Calculated properties

When a Ga atom (bonded to 4 O at 1.84 to 1.92 Å) in amorphous-phase InGaZnO4 (melt-quench model no. 8, without defects) is calculated with r²SCAN (remark: such values missed their lab check; a learned potential made the glass), the ⁷¹Ga quadrupole coupling C_Q (eQV_zz/h) is 20.4 MHz and the EFG asymmetry parameter η is 0.84.